Calculated properties

SiO2/Si(001) interface, Si dangling bond (backed by three Si, a centre of the Pb family) near the interface, 0.9 Å into the Si from interface 1, total charge 0, reaction: Si-H + H2O → Si-OH + H2 / HISS (remark: one path at one site in one model; not checked against measurements) / energy at the top of the reaction barrier, taking the isolated uncharged passivated site plus H2O in vacuum as zero 1.85 eV / final-state energy minus the summed energies of the separate neutral passivated site and gas-phase H2O molecule -0.28 eV
dangling bond of Si3≡Si• type near the Si(001)/HfO2 interface, 0.7 Å into the Si from interface 2, the lower (001) face of Si against HfO2, total charge 0, reaction: Si-H + H2O → Si-OH + H2 / HSE06 (remark: one path at one site in one model; an end point may not be fully relaxed; more than one step, with one saddle converged; not checked against measurements) / energy at the top of the reaction barrier, taking the isolated uncharged passivated site plus H2O in vacuum as zero 0.28 eV